First-principles data

According to harmonic transition-state theory on rev-vdW-DF2, the reaction Rh(CH2CHCH2)(CO)2* → Rh(CH2CCH2)(CO)2* + H* on Si-terminated MnP-type RhSi(011) (axes b < a < c) precovered with 3.8 CH2CHCH2 per nm² (1.58 nm² of surface per periodic cell) (remark: this method missed its lab check on clean surfaces' barriers; the layer has a lower arrangement that the search missed; the surface itself rearranges; the barrier may be too low, as DFT didn't follow the whole path; any barrier to entering the layer is left out; may be too fast, as any rise to the separated fragments isn't counted) has a log10 of the reaction probability per collision from the gas (300 °C, if the layer doesn't block it) of -5.0.

At the HSE06 on r²SCAN+rVV10 geometries level, polar o-Hf0.75Zr0.25O2 with 12.5% of the cations replaced by La and 3.12% of the O sites left vacant as compensation (stress-free cell, one SQS of composition Hf21Zr7La4O62, uniform +P to -P reversal, polar ↔ spacer layers) (remark: not checked against measurements; the band's highest image may be no saddle) shows a switching barrier of 86.6 meV per formula unit.

According to B3LYP-D4/C-PCM with 12 explicit outer waters, aqueous [Ag(C2H3O2)2(H2O)]⁻ (T-shaped, singlet, ligand bound by 2 carboxyl O; ligand, in any protonation state: acetate) has a mean bond length from Ag to the ligand's carboxyl O of 2.199 Å, a mean bond length from Ag to water of 2.596 Å, a number of hydrogen bonds donated to the outer waters of 2 and a number of hydrogen bonds accepted from the outer waters of 8.

At the HSE06 on r²SCAN geometries level, an O atom (bonded to 1 In and 2 Ga; 3.44 Å from the defect) at interstitial H (charge +1; as a hydroxyl; nearest metals Ga at 2.3 Å, Ga at 2.7 Å, In at 2.7 Å, Ga at 2.8 Å and Ga at 2.9 Å) in amorphous In-Ga mixed oxide with a molar In-to-Ga ratio of 1:2 (remark: such values missed their lab check; a learned potential made the glass; includes a lasting rearrangement of the glass) shows a quadrupole coupling C_Q of ¹⁷O of 5.19 MHz.

At the DFT (r2SCAN) level, a Ga atom (neighbours O at 1.90, 1.91, 1.98 and 1.98 Å; H at 1.59 Å; nearest metal Ga at 2.89 Å; 1.59 Å from the defect) at interstitial H (charge -1; as H on metal; nearest metals Ga at 1.6 Å, Ga at 2.5 Å, Zn at 2.6 Å, Ga at 2.9 Å and Ga at 3.1 Å) in amorphous Ga-Zn mixed oxide with a molar Ga-to-Zn ratio of 2:1 (remark: such values missed their lab check; a learned potential made the glass; usually not the lowest form at this charge) shows a quadrupole coupling C_Q of ⁷¹Ga of -21.8 MHz and a field-gradient asymmetry η of 0.61.

At the r²SCAN-D4//ωB97X-D3(BJ) level, the gas-phase ion-pair formation e⁻ + AsMe2(tBu) → AsMe(tBu)⁺ + CH3⁻ + e⁻ (remark: not checked against measurements) shows a thermochemical threshold energy at 0 K of 9.99 eV.

According to DFT (PBEsol), F solute at the Σ13 (510)/[001] symmetrical tilt grain boundary of bcc W (0.77 nm² per solute atom) (remark: only its sign in r2SCAN was checked against measurements; the fracture surfaces are metastable) has a Rice-Wang change in the work of separation per solute atom (negative if embrittling) (solute left where the cleavage finds it) of -3.26 eV.

According to LAK on r²SCAN geometries, a Ga atom (bonded to 5 O at 1.88 to 2.02 Å) in amorphous In-Ga mixed oxide with a molar In-to-Ga ratio of 2:1 (melt-quench model no. 7, without defects) (remark: such values missed their lab check; a learned potential made the glass) has a quadrupole coupling C_Q of ⁷¹Ga of 14.8 MHz.

According to HSE06 on r²SCAN geometries, an O atom (bonded to 1 In, 1 Ga and 2 Zn; 3.34 Å from the defect) at an O vacancy (charge +2; the missing O was bonded to 2 In and 2 Zn; nearest metals In at 2.0 Å, In at 2.2 Å, Zn at 2.6 Å, Zn at 2.9 Å and Zn at 3.1 Å) in amorphous 3:1:1 indium-gallium-zinc oxide (remark: such values missed their lab check; a learned potential made the glass; includes a lasting rearrangement of the glass) has a quadrupole coupling C_Q of ¹⁷O of -2.05 MHz.

At the hybrid DFT (HSE06) level, a Ca–Ti defect pair (Ca_Ga–Ti_Ga) in beta-gallium oxide (C2/m) (charge +1, spin 1/2, on the Ga site with 6 O at a mean 2.00 Å and the Ga site with 6 O at a mean 2.00 Å, about C1 symmetry, nucleus: O with 2 Ga at 1.91 to 2.07 Å and 1 Ca at 2.30 Å, with the most spin) shows an isotropic ¹⁷O hyperfine coupling a of -55.1 MHz, an axial ¹⁷O hyperfine coupling b (A∥ = a + 2b) of -126 MHz, a quadrupole coupling eQVzz/h of ¹⁷O of -14.1 MHz, a field-gradient asymmetry η of 0.56, a net spin on the atom (in its Voronoi cell) of 0.849 electrons and a net s spin on the atom (in its PAW sphere) of 0.013 electrons.

At the RPBE//rev-vdW-DF2 level, the reaction Rh(EtCp)(chd)* → Rh(cyclo[C(CHCH3)CHCHCHCH])(chd)* + H* on Rh(211) precovered with 1.1 (EtCp) per nm² (1.78 nm² cell, chd: 1,3-cyclohexadiene) (remark: DFT didn't follow the whole path) shows an energy of the transition state relative to the gas-phase reactant of 0.90 eV.

According to r²SCAN with a full core hole, an O atom (neighbours Zn at 1.86 Å (which has 3 O), Zn at 1.89 Å (4 O), In at 2.05 Å (5 O)) in low-density a-InGaZnO4 (ρ = 5.24 g/cm³) (melt-quench model no. 8, without defects, 1 eV smearing, energy calibration from the experimental ZnO peak position) (remark: not checked against measurements; a learned potential made the glass) has a peak cross-section of the O K-edge absorption (1st of 5 peaks) of 0.86 Mb, a peak cross-section of the O K-edge absorption (2nd of 5 peaks) of 0.86 Mb, a peak cross-section of the O K-edge absorption (3rd of 5 peaks) of 0.84 Mb, a peak cross-section of the O K-edge absorption (4th of 5 peaks) of 0.45 Mb and a peak cross-section of the O K-edge absorption (5th of 5 peaks) of 0.45 Mb.

According to ωB97M-V//ωB97X-D3(BJ), the gas-phase ligand exchange MoCp2Cl2 + SiH3N(CH3)2 → Mo(N(CH3)2)Cp2Cl + SiH3Cl (remark: not checked against measurements; part of the path wasn't followed, so the barrier may be higher) has a transition-state enthalpy at 298 K (relative to the separated reactants, singlet path, step 1 of 2) of 135.6 kJ/mol.

At the LAK on r²SCAN geometries level, a Ga atom (bonded to 4 O at 1.81 to 1.90 Å) in amorphous In-Ga mixed oxide with a molar In-to-Ga ratio of 1:5 (melt-quench model no. 6, without defects) (remark: such values missed their lab check; a learned potential made the glass) shows a quadrupole coupling C_Q of ⁷¹Ga of -19.8 MHz.

At the rev-vdW-DF2 level, SiH2Cl2 adsorbate on a clean TiC(100) substrate (molecularly adsorbed at 0.82 per nm²) (remark: at best metastable, as a reacted form is lower in r2SCAN+rVV10) shows a shortest bond from adsorbate Si to surface C of 1.85 Å.

According to PBEsol ΔSCF on r²SCAN+rVV10 geometries, a Cl atom (bonded to 2 Hf of the surface) of reacted SiCl4 (split into Cl3Si (on O) and Cl (on Hf)) on amorphous HfO2 with 6.7 F atoms/nm² (adsorbed at a surface density of 0.84 × 10¹⁴ per cm²) (remark: its lab check passed, but had no case like this; one small patch, and a learned potential made the glass; the surface is metastable, as it has a lower form; other products may be lower) has a core-level Cl 2p3/2 binding energy (from the vacuum level of the adsorbate-free surface, calibrated to one measured line) of 203.93 eV.

At the RPBE on r²SCAN geometries level, Ti migration by the vacancy mechanism in NbN (P-6m2) (on Nb's site, paired with a vacancy of Nb) (remark: not checked against measurements) shows a solute-vacancy binding energy (positive if they attract) of 0.16 eV.

At the DFT (r2SCAN) level, Sc at the Σ11 (332)[1-10] STGB in bcc Mo (solute swapped for a Mo atom 3.8 Å from the plane of the boundary, one per 0.93 nm² of boundary area) (remark: this method missed its lab check) shows a segregation energy from a substitutional site in bulk Mo (negative if bound) of 0.05 eV.

According to LAK on r²SCAN geometries, silicon-doped InSb (F-43m) with a dopant concentration of 9.0×10²⁰ atoms/cm³ (6.25% of the indium replaced) (ordered doping with neutral centers, lattice parameters constrained to undoped r2SCAN+rVV10 values, excluding spin-orbit coupling) (remark: not checked against measurements) has a shift of the valence band edge on doping (aligned at the host's cores) of -0.090 eV, a spectral weight kept by the valence band edge of 96 %, a share of the valence band edge on Si of 0.5 %, a shift of the conduction band edge on doping (aligned at the host's cores) of -0.265 eV, a spectral weight kept by the conduction band edge of 91 % and a share of the conduction band edge on Si of 4.4 %.

According to r²SCAN+rVV10, FE HfO2(001) (Pca2_1) between Si-terminated WSi2(001) plates with no voltage across them (8 cation planes thick, tetragonal WSi2 strained to fit the film, abrupt single-domain model, polarization counted from cubic fluorite, polarized from bottom to top, with one O moved from the film's outermost layer into the electrode at the top interface, one per 52 Å², neutral cell, planes counted from the interface that the polarization points away from) (remark: not checked against measurements) has a mean cation Bader charge in cation plane 7 of 2.65 e and a mean cation Bader charge in cation plane 8 of 2.26 e.

According to RPBE//rev-vdW-DF2, the surface reaction cyclo[C(CH3)(SiI2)CHCHCHCH]* -> cyclo[C(CH3)(SiI)CHCHCHCH]* + I* on Si-terminated ZrSi2(021) (cell setting with c < a < b) (remark: not checked against measurements) has a reaction energy (each species adsorbed separately) of -1.29 eV.

At the r²SCAN molecular dynamics level, one impact of a neutral 5 eV F atom on Si(100)-(2×1):F with one F per dimer Si atom (normal incidence, aim point 0.1 Å from the highest-lying Si, line–atom distances 0.59 Å (F, 1.5 Å above top) and 0.10 Å (Si, at top), 0 K slab, depth = distance below the highest host atom, negative when above) (remark: the total energy wasn't well conserved; one trajectory, not a mean) shows a kinetic energy of the projectile (at 1.2 fs) of 5.23 eV, a kinetic energy of the projectile (at 9.9 fs) of 5.16 eV, a kinetic energy of the projectile (at 18.8 fs) of 4.16 eV, a kinetic energy of the projectile (at 32.9 fs) of 1.38 eV, a kinetic energy of the projectile (at 48.7 fs) of 1.66 eV and a kinetic energy of the projectile (at 66.1 fs) of 1.54 eV.

According to DFT (r2SCAN), interstitial Pd in Ti2AlC (P63/mmc) has a Bader charge of Pd of -2.95 e, a magnetic moment of Pd of 0 μB, a relaxation volume of 13.1 Å³, a shortest Pd-Al distance of 2.29 Å and a shortest Pd-Ti distance of 2.87 Å.

At the ωB97M-V/SMD//B3LYP-D4 level, the aqueous species GaCl2(H2O)–NH2 (starting structure, before any attack on the bond at the dash) shows a Ga-N Wiberg bond order (bond to the leaving group) of 0.48, an intrinsic atomic orbital charge on the central Ga of 1.08 e, an intrinsic atomic orbital charge on the leaving N of -0.78 e, a HOMO energy of -10.737 eV and a LUMO energy (may be a diffuse state) of 0.388 eV.